Computed values

Formula, Space group, System, Functional, Ionization potential [eV]
Bi1 Ga1 O6 Te1(10-10), #149, "BiO2-terminated, with Te beneath, from the bulk band edges", DFT-HSE06, 6.33